Calculated properties

KLi2LuSb2(11-20) surface [P-3m1], t_film = 11.5 Å
functional: r2SCAN+rVV10+SOC
remark: doubtful: it includes the strain energy of another functional's geometry
surface energy per unit area: 0.60 J m-2

Mg2ZrIr3(010) surface [Cmmm], t_film = 13.4 Å
functional: DFT-PBEsol
surface energy per unit area: 2.33 J m-2

fcc iridium(311) surface [Fm-3m], t_film = 6.9 Å
functional: HSE03
remark: doubtful: it includes the strain energy of another functional's geometry
surface energy per unit area: 3.21 J m-2

Cs2PoAt6(111) surface [Fm-3m], t_film = 20.7 Å
functional: DFT-HSE06
surface energy per unit area: 0.04 J m-2